We ran r²SCAN-D4//ωB97X-D3(BJ) on electron-attachment-induced dissociation of gaseous CrO into O⁻ and a neutral chromium atom (remark: not checked against measurements) and found that its thermochemical threshold at 0 K is 3.18 eV.